Calculated properties

RPBE run on Ti2Re intermetallic (space group P-3m1), (0001) facet finished: RPBE molecular adsorption energy of N2 = -1.73 eV
RPBE run on europium indium oxide (Eu3InO) (space group Pm-3m), (100) facet finished: RPBE molecular adsorption energy of N2 = -1.01 eV
RPBE run on hafnium zinc nitride (Hf2ZnN) (space group Cmcm), (150) facet finished: RPBE molecular adsorption energy of N2 = -1.27 eV
RPBE run on Ru2Ir2PtB5 (space group Imm2), (101) surface finished: RPBE molecular adsorption energy of N2 = -0.38 eV
RPBE run on Mn11Sn8 (space group Pnma), (001) surface finished: RPBE molecular adsorption energy of N2 = -0.26 eV